{"formula": "BaK3SbTe", "sg": "P-6m2", "xc": "r2SCAN", "net magnetization [μB/atom]": 0.0}
{"formula": "thorium ruthenium carbide ThRu3C", "sg": "Pm-3m", "xc": "r2SCAN", "density [g/cm³]": 12.18, "energy relative to the most stable decomposition products [meV per atom]": -37, "atomisation energy per atom [eV per atom]": 6.79, "density of states at the Fermi level [per eV per atom]": 0.38}
{"formula": "NbTaSe4S2", "sg": "Pm", "xc": "r2SCAN+rVV10", "maximum plasma energy ħω_p [eV]": 7.44, "plasma frequency anisotropy ω_p,max/ω_p,mid": 2.2}
{"formula": "NbAs2", "sg": "C2/m", "xc": "a learned potential, Reuss's bound at 300 K, on a structure that the potential relaxed and DFT didn't", "bulk modulus in the Reuss approximation at 300 K computed with a machine-learned force field [GPa]": 135.1}